DFT results

According to r²SCAN+rVV10, NiSeS [P3m1] has a real part of the dielectric function at 633 nm of -4.3 and an imaginary part of the dielectric function at 633 nm of 25. At the r²SCAN level, L12 Mn3Rh [Pm-3m] shows a Rh magnetic moment of 0.25 μ_B. At the r²SCAN level, titanium(III) phosphide [P6₃/mmc, #194] shows an avg. Bader vol. (Ti) of 9.7 Å³ and an avg. Bader vol. (P) of 22.0 Å³. According to r²SCAN+rVV10 shifted to the HSE06 gap, Sr3P2 [I-42d] has a RI (long-wavelength limit) of 2.84, an electronic contribution to the dielectric constant of 8.09, a n(589 nm) of 2.93, a long-wavelength refractive-index anisotropy of 0.087, a birefringence Δn at 589 nm of 0.101 and a direct absorption edge (α = 1 μm⁻¹) of 0.69 eV.